DFT results

Calculations on an ordered monolayer of the thiol C6HF5S (R-SH → RS* + ½ H2, R = pentafluorophenyl) on W(110) (clean surface) (molecules packed at 2.83 per nm², 1 to a cell) with rev-vdW-DF2 (remark: a packing with broken molecules is lower, so the layer may not last) yield an average number of molecule–surface bonds of 3 per molecule and a mean molecule–substrate sulfur–tungsten bond distance of 2.50 Å.